DFT results

Within r2SCAN+rVV10, orthorhombic bismuth selenoiodide in Cmc21 is found to have a static dielectric constant ε0 of 26.3.